## KGeVCl6 (space group No. 5), moments aligned ↑↑↓↓
SCAN0 results
remark: doubtful
relative energy (FM start = 0): -5.823 meV per V atom